Formula & Symmetry & System & Theory & Remark & Planar fault energy [mJ/m²] \\
\hline
CdSe & F-43m & coherent twin boundary on (111), a rotation twin & LDA on r2SCAN geometries & not checked against measurements & 3.0 \\